r²SCAN+rVV10 gives CrPS (Pmn2₁) an electron effective mass of 0.82 m0.